{"compound": "A15 niobium-three-tin", "space_group": "Pm-3n", "system": "Hf_Nb center, 1 in 24", "method": "rev-vdW-DF2", "N(E) within ~0.4 eV of EF [states/eV per atom]": 1.167}
{"compound": "Al4NiPt4Ru3", "space_group": "Cm", "system": "V_Al⁰ center (next to 3 Al, 4 Pt and 3 Ru), 36-atom cell", "method": "rMS-RPBEl", "N(E) within ~0.4 eV of EF [states/eV per atom]": 0.730}
{"compound": "AlCaMg", "space_group": "P-62m", "method": "DFT-LDA", "remark": "doubtful", "N(E) within ~0.2 eV of EF [states/eV per atom]": 0.588}
{"compound": "Co3In2O8", "space_group": "C2/m", "system": "(110) surface, 14.8 Å film", "method": "HISS", "magnetic moment [μ_B/atom]": 0.2}
{"compound": "MgPb2Se4Sn", "space_group": "P-1", "system": "V_Se⁰ center (next to 1 Mg, 3 Pb and 2 Sn), 32-atom cell, from the pure elements", "method": "r2SCAN meta-GGA", "defect formation energy [eV]": 2.5}
{"compound": "BiCuF2S", "space_group": "Cmcm", "system": "(100) face, 7.7 Å film", "method": "HSEsol", "computed smallest direct gap [eV]": 3.399}
{"compound": "GaIn6P6Sn", "space_group": "R3", "system": "far pair", "method": "DFT-LDA", "remark": "doubtful: it includes the strain energy of another functional's geometry", "energy change ΔE on forming the pair from isolated defects [eV]": -0.334}
{"compound": "IrPd3Pt4", "space_group": "I4/mmm", "system": "(100) face, 3.9 Å film", "method": "GGA-PBEsol", "E_vac − EF [eV]": 5.6}
{"compound": "pentaniobium trisilicide", "space_group": "I4/mcm", "method": "GGA-PBEsol", "N(E) within ~0.4 eV of EF [states/eV per atom]": 0.428}
{"compound": "C2CsO2", "space_group": "C2/m", "system": "H_i⁰ center, 40-atom cell", "method": "GGA-PBEsol", "net spin magnetisation per cell [μB]": 1, "maximum spin magnetic moment on a single atom [μB]": 0.179}
{"compound": "La2Pd6Zn", "space_group": "P-3m1", "system": "(10-11) face, 7.6 Å film", "method": "DFT-LDA", "N(E) within ~0.2 eV of EF [states/eV per atom]": 0.315}
{"compound": "Se3V2", "space_group": "Cm", "method": "MACE-MPA-0 (machine-learned potential)", "lowest q = 0 optical phonon frequency ν_opt (minus sign if imaginary) [cm⁻¹]": 57.54}